{"compound": "orthorhombic Ag2HgSnS2Se2", "space_group": "Fmm2", "method": "HSE06", "remark": "doubtful", "median energy of optical transitions [eV]": 4.546}
{"compound": "rhombohedral Sn3Zn2SeTe4", "space_group": "R3m", "method": "vdW-DF2", "density of states N(E) averaged over approximately EF ± 0.2 eV [states/eV per atom]": 0.148}
{"compound": "cubic CuScF4", "space_group": "P-43m", "system": "P = 4 GPa", "method": "LDA (VWN)", "calculated VBM–CBM gap [eV]": 1.15}
{"compound": "cubic CoCu", "space_group": "Pm-3m", "method": "MEAM (force field)", "remark": "without LO-TO splitting", "highest phonon wavenumber at q = 0 (without LO–TO splitting) [1/cm]": 244}